First-principles data

formula  space group  system  functional  remark  integrated spin density summed over all Bi sites [electrons]  integrated spin density summed over all O sites [electrons]  integrated spin density summed over all Y sites [electrons]
cubic Y2O3  Ia-3  Bi on Y's site, charge +1, spin 1/2, on the Y site with 6 O at a mean 2.28 Å, about S6 symmetry  PBEsol on HSE06 geometries  this charge is never the stable one  0.17  0.79  0.04